Simulation summary

graphene with an adsorbed Mo_3 cluster, lowest total energy among the structures sampled, no cluster-surface reaction | PBEsol (remark: the same calculation in r2SCAN+rVV10 missed its lab check; the program warned about an electronic state) | detachment energy of one atom to an isolated adatom 4.20 eV
6-atom Ni cluster on hydroxylated α-Al2O3(0001), with 15.3 bridging OH per nm², lowest total energy among the structures sampled, no cluster-surface reaction | rev-vdW-DF2 (remark: the same calculation in r2SCAN+rVV10 missed its lab check; may include a change of the surface itself; the program warned about an electronic state; a cluster changed between flat and heaped in this method; the flat form isn't level) | detachment energy of one atom to an isolated adatom 2.17 eV
Cu(111)-supported Ta4 cluster, lowest total energy among the structures sampled, no cluster-surface reaction | r2SCAN+rVV10 (remark: this method missed its lab check; rests on an intact structure that is metastable against reacting with the surface) | detachment energy of one atom to an isolated adatom 2.88 eV
a 4-atom Sn cluster on α-cristobalite SiO2(101) with 4.9 single silanols per nm², lowest form found, unreacted with the surface | PBEsol (remark: the same calculation in r2SCAN+rVV10 missed its lab check; may include a change of the surface itself) | detachment energy of one atom to an isolated adatom 3.39 eV
a 4-atom Ta cluster on bare TaC(100), lowest form found, unreacted with the surface | r2SCAN+rVV10 (remark: this method missed its lab check; rests on an intact structure that is metastable against reacting with the surface) | detachment energy of one atom to an isolated adatom 3.41 eV
a 3-atom Ti cluster on a free monolayer of MoS2, with one top S in 16 missing, lowest form found, unreacted with the surface | r2SCAN+rVV10 (remark: this method missed its lab check; each separated part has a vacancy of its own; rests on an intact structure that is metastable against reacting with the surface; the program warned about an electronic state; the flat form isn't level) | detachment energy of one atom to an isolated adatom -1.72 eV
6-atom Ti cluster on bare TiN(111), ending in Ti, lowest total energy among the structures sampled, no cluster-surface reaction | PBEsol (remark: the same calculation in r2SCAN+rVV10 missed its lab check; includes a change of the slab's own moment; a larger cell may hold a lower, longer shape; the slab's magnetism may be an artefact) | detachment energy of one atom to an isolated adatom 0.55 eV
a 4-atom Ti cluster on monolayer WSe2, lowest form found, unreacted with the surface | rev-vdW-DF2 (remark: the same calculation in r2SCAN+rVV10 missed its lab check; rests on an intact structure that is metastable against reacting with the surface) | detachment energy of one atom to an isolated adatom 1.70 eV
W(110)-supported Re6 cluster, lowest total energy among the structures sampled, no cluster-surface reaction | r2SCAN+rVV10 (remark: this method missed its lab check; the program warned about an electronic state) | detachment energy of one atom to an isolated adatom 0.63 eV
Rh(111)-supported W6 cluster, lowest total energy among the structures sampled, no cluster-surface reaction | r2SCAN+rVV10 (remark: this method missed its lab check; a larger cell may hold a lower, longer shape; rests on an intact structure that is metastable against reacting with the surface; the program warned about an electronic state; the slab's magnetism may be an artefact) | detachment energy of one atom to an isolated adatom 0.77 eV
Ir(111)-supported Ta5 cluster, lowest total energy among the structures sampled, no cluster-surface reaction | RPBE (remark: the same calculation in r2SCAN+rVV10 missed its lab check; rests on an intact structure that is metastable against reacting with the surface) | detachment energy of one atom to an isolated adatom -0.10 eV
3-atom Pd nanocluster on the CH3-capped Si(111) surface, one CH3 per top Si atom, lowest total energy among the structures sampled, no cluster-surface reaction | rev-vdW-DF2 (remark: the same calculation in r2SCAN+rVV10 missed its lab check; may include a change of the surface itself; an atom lies within the surface; includes the cost of raising sunken adatoms to the surface; a much lower form may have been missed; rests on an intact structure that is metastable against reacting with the surface) | detachment energy of one atom to an isolated adatom -1.07 eV